Relaxed structures from a DFT study of interstitial O near the interface of amorphous HfO2 on amorphous InGaZn4O7

They can include metastable forms and reference structures, such as a clean host or a free molecule. Learned potentials proposed many of the starting structures, and made any amorphous part.

A periodic cell (Ga11Hf40In11O158Zn44, charge -1, net moment 1 μB), relaxed in r2SCAN:
264
Lattice="11 0 0 0 11 0 0 0 26.5684" pbc="T T T"
O 4.43 8.558 0.134
O 0.02 7.139 0.533
O 2.993 6.429 0.646
In 1.54 2.514 0.838
O 6.801 8.974 0.898
O 9.735 9.509 0.865
Zn 0.128 10.836 1.019
O 6.196 5.488 1.216
Zn 7.336 7.099 1.161
Zn 2.786 8.354 1.324
O 1.878 10.011 1.288
Zn 5.885 1.767 1.433
O 1.282 4.468 1.48
O 5.174 10.944 1.521
In 7.992 10.529 1.57
O 10.902 1.589 2.01
Zn 4.574 6.157 2.071
Zn 3.328 0.026 2.154
O 7.841 1.499 2.191
Zn 10.296 7.986 2.156
O 2.658 1.855 2.481
O 5.419 3.228 2.565
O 8.957 4.151 2.576
Zn 6.961 4.34 2.617
Zn 5.561 9.08 2.553
Ga 9.332 2.386 2.717
O 8.591 7.248 2.712
O 3.948 7.929 2.892
Zn 1.535 5.186 3.21
O 6.197 7.282 3.252
O 3.505 5.442 3.615
O 0.194 6.556 3.645
O 7.098 10.082 3.563
Zn 1.004 1.883 3.715
In 3.775 3.226 3.75
O 10.267 9.239 3.895
In 9.154 5.684 4.039
O 3.974 10.632 4.026
Zn 8.25 8.739 4.313
Zn 5.784 0.268 4.402
O 1.748 3.553 4.449
O 9.951 1.935 4.476
O 7.17 4.859 4.533
Ga 3.414 7.101 4.599
O 2.089 8.481 4.648
Zn 10.128 0.006 4.725
Ga 0.338 7.997 4.812
O 5.075 2.095 5.037
O 1.258 0.375 5.101
Zn 6.463 6.582 5.112
Ga 2.727 10.122 5.208
Zn 6.365 3.479 5.533
O 8.304 7.246 5.547
O 10.054 4.977 5.835
O 4.834 7.331 5.831
Zn 1.073 4.693 5.953
Zn 9.53 3.089 6.093
O 8.888 10.46 6.102
O 2.342 6.17 6.178
O 5.969 10.855 6.405
O 0.004 7.935 6.608
Ga 1.179 1.389 6.673
O 7.76 2.441 6.736
Zn 4.677 1.403 6.786
Ga 7.648 0.533 6.934
O 0.422 3.02 6.942
O 5.251 4.354 6.91
Zn 5.269 9.01 6.878
O 3.278 9.559 6.912
Zn 4.093 5.811 7.161
In 9.348 6.54 7.291
O 2.851 1.175 7.419
Zn 10.117 9.583 7.363
Zn 1.901 7.655 7.572
O 0.124 0.279 7.71
O 7.708 5.445 8.141
In 6.539 3.688 8.447
O 6.246 8.352 8.424
Ga 2.655 10.482 8.503
O 5.215 2.018 8.566
O 7.687 0.28 8.745
O 10.666 5.623 8.704
O 3.497 6.916 8.703
O 9.324 8.401 8.74
Zn 0.498 3.871 8.771
O 1.467 9.082 8.886
Zn 3.299 2.394 9.222
O 2.372 4.058 9.167
Ga 0.215 0.924 9.442
Zn 5.751 0.536 9.644
In 6.739 6.496 9.618
Zn 4.543 8.324 9.681
O 4.176 10.264 9.652
O 2.011 0.805 9.841
O 10.462 2.537 9.799
In 7.68 9.372 9.831
O 5.324 4.945 10.067
In 3.249 5.544 10.342
In 10.878 8.929 10.269
Zn 8.315 1.406 10.38
Ga 10.261 5.936 10.445
O 10.086 10.87 10.378
O 7.337 3.135 10.451
O 8.44 6.128 10.923
O 6.229 8.056 10.935
O 6.942 0.037 11.109
O 4.043 2.136 11.089
O 0.517 7.128 11.067
Zn 5.551 3.388 11.373
O 3.728 7.337 11.525
O 8.97 8.877 11.517
In 3.324 0.048 11.561
Zn 8.433 4.274 11.626
O 10.475 4.558 11.688
Zn 10.735 2.623 11.757
O 1.57 9.906 11.979
Zn 2.033 8.046 12.098
O 2.429 4.779 12.189
Zn 9.424 10.639 12.247
O 9.084 1.598 12.316
Zn 2.711 2.782 12.369
Zn 8.266 7.403 12.534
Ga 5.164 8.006 12.561
O 4.75 9.81 12.613
Zn 6.425 10.807 12.948
O 1.024 1.899 12.954
Zn 0.634 5.474 13.02
O 5.162 3.995 13.216
O 6.504 7.004 13.412
O 3.703 0.956 13.505
O 8.217 4.11 13.559
O 1.449 7.168 13.72
Zn 1.058 10.886 13.701
O 6.561 1.613 13.833
Zn 3.522 5.007 13.808
Ga 8.287 2.28 13.88
O 9.534 6.691 13.882
O 10.214 9.985 13.889
Zn 6.516 5.081 13.966
Zn 10.76 8.128 14.281
O 7.176 9.564 14.275
O 2.935 3.185 14.419
O 10.964 4.315 14.612
O 4.496 8.151 14.636
Zn 4.087 10.267 14.587
Hf 4.806 2.215 14.694
O 2.208 9.741 14.915
Hf 1.107 2.696 14.986
O 9.349 1.546 15.197
Hf 9.297 5.264 15.32
Hf 2.572 7.719 15.404
Hf 8.75 10.309 15.373
O 3.07 5.756 15.519
Hf 6.513 7.831 15.508
O 0.975 0.848 15.584
O 7.274 5.888 15.604
O 4.767 0.68 16.039
O 5.069 3.764 16.065
O 0.633 7.929 16.118
O 8.459 8.341 16.125
O 8.207 3.758 16.226
O 7.542 0.461 16.528
O 10.25 9.989 16.631
O 1.817 3.296 16.813
Hf 1.315 10.269 16.859
O 5.394 6.565 17.007
O 5.842 9.101 16.961
O 9.826 6.014 17.114
Hf 8.744 2.062 17.223
Hf 3.376 4.604 17.187
O 2.896 8.74 17.193
Hf 6.61 4.705 17.37
Hf 10.105 8.017 17.457
Hf 5.856 0.059 17.662
O 1.958 0.681 18.073
O 10.257 3.501 18.059
Hf 4.479 7.906 18.184
O 10.172 1.016 18.289
O 7.247 2.848 18.325
O 3.001 6.218 18.369
Hf 0.911 2.282 18.515
O 4.909 4.262 18.528
O 0.346 9.361 18.64
O 7.696 5.792 18.736
O 8.757 8.64 18.913
O 7.514 0.273 18.994
O 4.748 9.857 18.965
O 5.091 1.468 19.199
O 2.338 3.784 19.2
Hf 9.582 5.099 19.18
O 0.289 6.808 19.31
Hf 9.372 10.581 19.565
O 5.645 7.41 19.828
Hf 4.203 3.203 20.101
Hf 1.845 5.648 20.109
Hf 7.228 1.97 20.312
Hf 7.673 7.67 20.303
O 8.666 3.618 20.368
Hf 1.079 8.752 20.377
O 0.65 1.973 20.515
O 2.405 10.289 20.576
Hf 4.366 10.945 20.557
O 10.961 4.644 20.73
O 2.746 7.544 20.66
O 9.004 1.104 20.834
O 8.99 6.379 20.942
O 5.912 3.384 21.107
O 10.893 10.323 21.051
O 3.352 1.641 21.199
O 3.571 4.953 21.206
O 8.373 9.494 21.276
O 6.181 0.493 21.41
Hf 10.028 2.727 21.565
Hf 4.707 7.355 21.671
Hf 1.594 0.698 21.859
O 4.72 9.424 21.893
O 10.979 7.957 22.054
O 6.725 7.975 22.163
O 1.412 5.898 22.323
Hf 10.225 5.883 22.486
O 7.875 2.519 22.646
O 5.786 5.856 22.582
Hf 6.608 10.027 22.715
O 10.843 1.13 22.945
O 1.732 3.191 22.924
Hf 9.918 9.847 22.856
Hf 6.558 4.049 22.969
O 1.621 9.701 23.032
Hf 2.946 4.619 23.147
O 10.312 3.925 23.198
O 3.598 7.256 23.365
O 8.298 5.466 23.457
Hf 1.571 7.681 23.459
O 8.306 10.867 23.542
O 4.637 3.455 23.614
O 2.37 0.954 23.802
O 8.87 8.241 23.771
Hf 7.131 7.063 24.1
O 5.746 0.575 24.189
Hf 0.546 2.447 24.492
O 10.974 6.712 24.472
O 6.085 8.874 24.499
Hf 7.769 1.483 24.642
Hf 4.088 1.836 24.824
O 2.464 5.652 24.842
O 10.778 9.681 24.767
Zn 9.152 4.122 24.903
O 7.189 3.541 24.953
O 9.553 2.084 25.106
Hf 1.852 10.402 25.052
O 5.615 6.064 25.186
O 2.171 8.374 25.286
Hf 3.94 7.104 25.475
O 2.427 2.913 25.554
Hf 9.858 8.089 25.65
O 0.006 4.1 25.726
O 3.698 10.988 25.748
O 8.19 7.011 25.92
O 0.829 0.909 26.035
Hf 5.586 10.139 26.078
Zn 5.905 4.344 26.243
O 7.302 0.357 26.278
O 5.117 2.543 26.357
Hf 1.124 5.629 26.406

A periodic cell (Ga11Hf40In11O158Zn44), relaxed in r2SCAN:
264
Lattice="11 0 0 0 11 0 0 0 26.5684" pbc="T T T"
O 4.404 8.578 0.155
O 10.944 7.103 0.542
O 2.936 6.457 0.64
In 1.48 2.512 0.832
O 9.733 9.478 0.874
O 6.774 8.987 1.046
Zn 0.159 10.783 1.042
Zn 7.322 7.11 1.155
O 6.152 5.523 1.335
Zn 5.911 1.803 1.404
Zn 2.819 8.344 1.429
O 1.271 4.473 1.46
O 1.861 9.963 1.456
In 8.027 10.583 1.468
O 5.169 10.982 1.506
O 7.902 1.597 1.94
O 10.895 1.565 2.02
Zn 4.407 6.037 1.964
Zn 3.315 0.072 2.113
Zn 10.171 7.887 2.171
O 2.639 1.872 2.458
Zn 5.437 9.157 2.516
Ga 9.332 2.399 2.7
O 5.475 3.123 2.716
O 8.929 4.16 2.658
Zn 6.936 4.347 2.699
O 8.454 7.2 2.801
O 4.153 7.79 2.874
Zn 1.441 5.176 3.202
O 3.436 5.409 3.596
O 7.302 10.751 3.629
Zn 0.986 1.808 3.718
In 3.703 3.247 3.722
O 0.118 6.53 3.655
O 10.216 9.171 3.938
O 6.718 9.418 4.045
O 3.974 10.615 3.98
In 9.069 5.654 4.152
Zn 5.641 0.494 4.404
O 1.669 3.53 4.407
O 9.893 1.881 4.469
Zn 8.339 8.511 4.469
O 7.092 4.867 4.621
Ga 3.586 7.035 4.62
O 2.179 8.379 4.583
Zn 9.966 10.96 4.684
Ga 0.404 7.971 4.783
O 1.266 0.312 5.087
O 4.871 2.186 5.161
Ga 2.738 10.056 5.165
Zn 6.326 3.392 5.505
O 8.291 7.098 5.74
O 5.034 7.38 5.705
Zn 1.065 4.67 5.916
O 10.077 4.936 5.881
Zn 9.553 3.05 6.097
Zn 6.519 6.148 6.093
O 2.394 6.095 6.238
O 8.886 10.387 6.17
O 5.963 10.925 6.389
Ga 1.166 1.331 6.647
O 0.095 7.931 6.588
Zn 5.422 9.024 6.646
O 7.751 2.43 6.73
Ga 7.661 0.512 6.941
Zn 4.64 1.327 6.862
O 0.454 2.98 6.924
O 5.385 4.568 6.919
O 3.293 9.516 6.878
In 9.496 6.543 7.37
Zn 10.201 9.561 7.391
O 2.82 1.143 7.45
Zn 3.718 5.324 7.484
Zn 2.002 7.684 7.541
O 0.106 0.288 7.732
O 7.686 5.492 8.041
O 6.362 8.361 8.303
In 6.605 3.661 8.442
Ga 2.659 10.466 8.479
O 5.228 2.057 8.562
Zn 0.653 3.873 8.717
O 7.681 0.288 8.759
O 10.733 5.573 8.76
O 3.491 6.911 8.829
O 9.414 8.379 8.773
O 2.612 4.161 8.881
O 1.466 9.089 8.853
Zn 3.299 2.373 9.249
Zn 4.653 8.378 9.379
Ga 0.238 0.928 9.462
Zn 5.745 0.552 9.647
In 6.75 6.468 9.61
O 4.198 10.265 9.595
O 10.676 2.603 9.819
In 7.714 9.354 9.791
O 2.037 0.78 9.871
O 5.35 4.914 10.05
In 10.953 8.947 10.332
Zn 8.265 1.358 10.442
O 7.37 3.124 10.432
In 3.293 5.529 10.444
O 10.093 10.883 10.395
Ga 10.291 5.918 10.486
O 6.051 8.016 10.823
O 8.44 6.131 10.897
O 4.07 2.107 11.066
O 0.542 7.115 11.098
O 6.909 10.986 11.111
Zn 5.57 3.367 11.371
O 8.933 8.873 11.505
In 3.322 10.985 11.54
Zn 8.414 4.278 11.648
O 10.416 4.552 11.74
Zn 10.759 2.63 11.78
O 1.576 9.794 11.933
O 2.284 4.607 12.071
O 3.714 6.898 12.092
Zn 2.071 7.959 12.186
O 9.078 1.603 12.307
Zn 9.397 10.629 12.256
Zn 2.728 2.679 12.397
Ga 5.177 7.954 12.537
Zn 8.306 7.393 12.555
O 4.708 9.736 12.584
O 1.011 1.823 12.973
Zn 6.368 10.787 12.955
Zn 0.567 5.454 13.076
O 5.136 4.019 13.173
O 6.54 7.035 13.406
O 3.704 0.928 13.473
O 8.172 4.11 13.57
Zn 3.479 5.129 13.61
Zn 1.039 10.866 13.694
O 6.531 1.621 13.79
O 1.391 7.12 13.787
Ga 8.262 2.278 13.875
O 9.549 6.668 13.885
O 10.202 9.974 13.882
Zn 6.472 5.095 13.976
Zn 10.746 8.126 14.335
O 7.155 9.59 14.287
O 2.94 3.21 14.386
O 10.927 4.272 14.637
Zn 4.07 10.259 14.61
Hf 4.792 2.238 14.68
O 4.509 8.219 14.742
O 2.171 9.723 14.888
Hf 1.125 2.692 14.984
O 9.315 1.533 15.189
Hf 9.27 5.256 15.337
O 3.104 5.756 15.434
Hf 2.577 7.714 15.429
Hf 8.737 10.327 15.374
Hf 6.497 7.85 15.524
O 0.973 0.858 15.607
O 7.252 5.898 15.605
O 4.753 0.692 16.025
O 5.092 3.765 16.042
O 8.462 8.345 16.111
O 8.185 3.759 16.233
O 0.639 7.942 16.164
O 7.522 0.468 16.535
O 10.238 9.998 16.63
O 1.831 3.31 16.806
Hf 1.301 10.272 16.867
O 5.368 6.564 17.015
O 5.874 9.101 17.015
Hf 3.381 4.634 17.118
O 9.804 6.02 17.12
Hf 8.72 2.066 17.229
O 2.893 8.774 17.199
Hf 6.592 4.716 17.374
Hf 10.086 8.026 17.464
Hf 5.836 0.071 17.663
O 1.942 0.687 18.087
O 10.242 3.511 18.064
Hf 4.465 7.923 18.189
O 10.15 1.026 18.292
O 7.233 2.865 18.336
O 2.96 6.225 18.317
Hf 0.903 2.295 18.506
O 4.878 4.27 18.503
O 0.32 9.378 18.648
O 7.676 5.812 18.742
O 8.735 8.654 18.914
O 7.491 0.29 18.998
O 4.722 9.875 18.969
O 5.077 1.485 19.204
O 2.305 3.791 19.218
Hf 9.559 5.104 19.18
O 0.261 6.821 19.314
Hf 9.35 10.595 19.56
O 5.618 7.407 19.833
Hf 4.176 3.22 20.082
Hf 1.827 5.661 20.08
Hf 7.198 1.981 20.317
Hf 7.646 7.672 20.291
O 8.639 3.629 20.381
Hf 1.055 8.762 20.377
O 0.623 1.981 20.508
O 2.732 7.554 20.627
O 2.38 10.3 20.57
Hf 4.34 10.962 20.555
O 10.935 4.657 20.734
O 8.976 1.112 20.842
O 8.96 6.386 20.945
O 5.881 3.406 21.108
O 10.862 10.33 21.051
O 3.321 1.66 21.184
O 3.556 4.986 21.198
O 8.335 9.497 21.277
O 6.152 0.5 21.419
Hf 10.011 2.732 21.554
Hf 4.671 7.357 21.669
Hf 1.571 0.71 21.841
O 4.69 9.426 21.884
O 10.941 7.967 22.061
O 6.692 7.968 22.163
O 1.385 5.919 22.316
Hf 10.2 5.881 22.472
O 5.731 5.87 22.646
O 7.827 2.517 22.658
Hf 6.569 10.018 22.704
Hf 9.872 9.851 22.838
O 10.824 1.132 22.945
O 1.699 3.216 22.928
Hf 6.515 4.055 22.973
O 1.611 9.707 23.01
Hf 2.918 4.642 23.134
O 10.277 3.924 23.197
O 3.558 7.284 23.365
O 8.26 5.47 23.466
Hf 1.528 7.692 23.459
O 8.264 10.87 23.525
O 4.599 3.466 23.625
O 2.362 0.973 23.785
O 8.824 8.244 23.779
Hf 7.093 7.066 24.1
O 5.682 0.592 24.209
Hf 0.511 2.454 24.482
O 10.945 6.706 24.479
O 6.026 8.871 24.508
Hf 7.742 1.492 24.609
O 10.755 9.671 24.742
Hf 4.051 1.866 24.846
O 2.442 5.668 24.842
Zn 9.111 4.12 24.896
O 7.149 3.55 24.968
Hf 1.818 10.417 25.001
O 9.52 2.077 25.097
O 5.585 6.093 25.258
O 2.137 8.401 25.286
Hf 3.9 7.143 25.466
O 2.374 2.917 25.558
Hf 9.836 8.088 25.639
O 10.956 4.094 25.731
O 3.643 0.01 25.777
O 8.145 7.043 25.939
O 0.802 0.88 26.041
Hf 5.524 10.161 26.062
O 7.277 0.284 26.203
Zn 5.893 4.389 26.266
O 5.063 2.607 26.398
Hf 1.074 5.628 26.385

A periodic cell (Ga11Hf40In11O158Zn44), relaxed in r2SCAN:
264
Lattice="11 0 0 0 11 0 0 0 26.5684" pbc="T T T"
O 4.382 8.596 0.177
O 10.894 7.136 0.546
O 2.915 6.451 0.657
In 1.481 2.504 0.854
O 9.684 9.535 0.873
Zn 0.178 10.767 1.061
Zn 7.254 7.228 1.185
O 6.146 5.612 1.288
O 5.216 0.203 1.43
Zn 5.849 2 1.423
O 6.598 9.058 1.361
O 1.201 4.464 1.467
Zn 2.861 8.336 1.515
O 1.894 9.964 1.526
In 7.959 10.649 1.538
O 7.816 1.731 1.898
O 10.853 1.576 1.996
Zn 4.353 5.896 1.999
Zn 3.402 0.068 2.099
Zn 10.152 7.98 2.18
O 2.64 1.83 2.463
O 5.31 3.434 2.56
O 8.907 4.235 2.634
Ga 9.304 2.463 2.654
Zn 6.938 4.441 2.651
O 8.414 7.294 2.796
O 4.096 7.649 2.95
Zn 5.475 8.99 2.984
Zn 1.357 5.115 3.233
O 3.326 5.32 3.613
O 0.136 6.592 3.643
Zn 0.931 1.73 3.717
O 7.702 10.624 3.677
In 3.668 3.179 3.776
O 10.213 9.231 3.924
O 4.221 10.464 3.892
In 9.139 5.735 4.109
Zn 5.959 0.327 4.413
O 9.863 1.944 4.416
O 1.619 3.46 4.424
Zn 8.214 8.762 4.355
Zn 9.553 0.04 4.523
O 7.058 5.022 4.555
Ga 3.399 6.928 4.644
O 2.175 8.419 4.626
Ga 0.378 8.056 4.791
O 6.306 8.605 4.766
O 5.085 2.123 4.955
O 1.539 0.383 5.053
Ga 2.902 10.069 5.119
Zn 6.564 6.699 5.422
Zn 6.351 3.55 5.517
O 8.461 7.214 5.617
O 10.065 4.929 5.85
O 4.748 6.959 5.939
Zn 1.048 4.598 5.956
Zn 9.568 3.049 6.094
O 2.29 6.061 6.242
O 8.949 10.516 6.262
O 6.048 0.051 6.401
Ga 1.274 1.33 6.621
O 0.097 7.925 6.597
Zn 5.522 9.079 6.592
Zn 4.739 1.548 6.79
O 7.779 2.509 6.756
O 3.502 9.598 6.823
O 0.437 2.925 6.939
Ga 7.706 0.612 7.016
O 5.173 4.138 6.97
Zn 3.991 5.584 7.253
In 9.458 6.52 7.34
O 2.934 1.211 7.44
Zn 10.234 9.573 7.355
Zn 1.901 7.553 7.599
O 0.313 0.2 7.72
O 7.679 5.444 8.037
O 6.398 8.382 8.246
Ga 2.744 10.471 8.41
In 6.606 3.637 8.47
O 5.283 1.985 8.629
O 10.724 5.562 8.725
O 9.452 8.369 8.748
O 7.755 0.309 8.812
Zn 0.614 3.83 8.752
O 3.539 6.858 8.764
O 1.609 9.033 8.845
O 2.51 4.077 9.029
Zn 3.351 2.361 9.234
Zn 4.668 8.36 9.284
Ga 0.294 0.895 9.435
In 6.77 6.454 9.57
O 4.236 10.23 9.598
Zn 5.789 0.484 9.671
O 2.089 0.749 9.848
O 10.598 2.525 9.801
In 7.773 9.339 9.77
O 5.37 4.905 10.053
In 0.031 8.925 10.283
Zn 8.302 1.381 10.446
In 3.291 5.481 10.393
O 10.176 10.829 10.379
O 7.382 3.126 10.471
Ga 10.305 5.915 10.459
O 6.088 8.018 10.755
O 8.459 6.13 10.883
O 0.593 7.086 11.049
O 4.087 2.09 11.1
O 6.966 10.951 11.133
Zn 5.583 3.359 11.379
O 8.974 8.843 11.488
In 3.338 10.962 11.512
Zn 8.438 4.289 11.645
O 10.444 4.538 11.708
Zn 10.77 2.607 11.756
O 1.601 9.774 11.937
O 3.736 6.891 12.024
O 2.307 4.61 12.109
Zn 2.098 7.936 12.173
Zn 9.423 10.6 12.22
O 9.105 1.576 12.308
Zn 2.735 2.676 12.388
Ga 5.209 7.934 12.432
Zn 8.317 7.385 12.537
O 4.728 9.707 12.581
O 1.023 1.818 12.963
Zn 6.385 10.775 12.954
Zn 0.607 5.426 13.055
O 5.154 4.011 13.19
O 6.532 7.049 13.383
O 3.716 0.887 13.477
O 8.192 4.108 13.568
Zn 3.503 5.113 13.617
Zn 1.048 10.856 13.677
O 6.543 1.612 13.789
O 1.395 7.118 13.777
Ga 8.274 2.272 13.854
O 9.542 6.672 13.884
O 10.203 9.975 13.881
Zn 6.49 5.105 13.958
Zn 10.749 8.125 14.312
O 7.144 9.591 14.308
O 2.955 3.174 14.388
O 10.936 4.275 14.632
Zn 4.075 10.229 14.585
Hf 4.807 2.23 14.686
O 4.493 8.233 14.796
O 2.17 9.721 14.889
Hf 1.128 2.685 14.976
O 9.313 1.544 15.189
Hf 9.277 5.259 15.328
O 3.105 5.749 15.429
Hf 2.564 7.709 15.434
Hf 8.74 10.334 15.371
Hf 6.492 7.862 15.515
O 0.969 0.855 15.598
O 7.247 5.91 15.591
O 4.757 0.679 16.02
O 5.087 3.751 16.054
O 8.459 8.356 16.114
O 8.179 3.777 16.235
O 0.625 7.953 16.157
O 7.527 0.471 16.545
O 10.23 10.013 16.638
O 1.824 3.312 16.803
Hf 1.294 10.274 16.865
O 5.361 6.556 17.022
O 5.881 9.095 17.033
Hf 3.377 4.633 17.119
O 9.799 6.027 17.116
Hf 8.716 2.081 17.216
O 2.876 8.775 17.21
Hf 6.584 4.73 17.368
Hf 10.072 8.032 17.46
Hf 5.834 0.067 17.664
O 1.923 0.696 18.087
O 10.232 3.524 18.067
Hf 4.457 7.929 18.185
O 10.131 1.041 18.3
O 7.223 2.859 18.328
O 2.943 6.226 18.311
Hf 0.89 2.308 18.508
O 4.872 4.278 18.51
O 0.308 9.384 18.65
O 7.667 5.819 18.741
O 8.726 8.655 18.92
O 7.466 0.278 19.014
O 4.705 9.884 18.969
O 5.066 1.498 19.207
O 2.292 3.799 19.22
Hf 9.548 5.116 19.18
O 0.241 6.828 19.317
Hf 9.332 10.602 19.559
O 5.607 7.426 19.84
Hf 4.163 3.238 20.088
Hf 1.812 5.673 20.074
Hf 7.179 1.989 20.302
Hf 7.632 7.691 20.302
O 8.617 3.639 20.378
Hf 1.043 8.775 20.377
O 0.603 2.001 20.514
Hf 4.322 10.978 20.549
O 2.721 7.569 20.617
O 2.363 10.316 20.56
O 10.916 4.67 20.738
O 8.952 1.122 20.845
O 8.928 6.391 20.969
O 10.85 10.351 21.049
O 5.872 3.411 21.117
O 3.299 1.676 21.18
O 3.541 5.008 21.195
O 8.328 9.507 21.277
O 6.125 0.524 21.431
Hf 9.982 2.746 21.558
Hf 4.651 7.384 21.668
Hf 1.552 0.722 21.83
O 4.657 9.451 21.897
O 10.923 7.988 22.059
O 6.665 8.014 22.176
O 1.361 5.944 22.316
Hf 10.185 5.902 22.483
O 5.748 5.892 22.611
O 7.837 2.547 22.686
Hf 6.533 10.055 22.73
Hf 9.849 9.868 22.828
O 10.82 1.157 22.954
O 1.705 3.266 22.968
Hf 6.508 4.074 22.97
O 1.606 9.721 22.999
Hf 2.917 4.704 23.144
O 10.266 3.943 23.194
O 3.532 7.251 23.362
O 8.252 5.498 23.526
Hf 1.5 7.708 23.468
O 8.248 10.905 23.508
O 4.59 3.506 23.623
O 2.364 0.996 23.768
O 8.808 8.27 23.773
Hf 7.063 7.122 24.097
O 5.682 0.645 24.228
Hf 0.512 2.481 24.491
O 10.914 6.743 24.486
O 5.994 8.919 24.526
Hf 7.725 1.481 24.643
O 10.748 9.693 24.731
Hf 4.035 1.895 24.82
Zn 9.098 4.12 24.881
O 2.399 5.691 24.864
O 7.144 3.562 24.982
Hf 1.809 10.44 24.979
O 9.508 2.105 25.113
O 5.554 6.125 25.221
O 2.138 8.432 25.28
Hf 3.862 7.161 25.492
O 2.367 2.915 25.584
O 10.94 4.123 25.715
Hf 9.802 8.148 25.652
O 3.629 0.038 25.77
O 0.797 0.88 26.043
O 8.051 7.217 25.974
Hf 5.482 10.189 26.139
O 7.335 0.168 26.175
Zn 5.902 4.465 26.243
O 5.082 2.683 26.344
Hf 1.034 5.653 26.412
